Computed values

PET-OMAD-S (machine-learned potential) run on Ti4AlGaC2 in No. 164, 2:2 superlattice finished: Hill shear modulus = 100.5 GPa, VRH Young's modulus = 240.6 GPa, polycrystalline Poisson's ratio ν (Hill average) = 0.198, longitudinal sound velocity v_l (polycrystalline) = 7.445 km/s, polycrystalline shear wave velocity = 4.571 km/s, Debye temperature from elastic constants = 631.1 K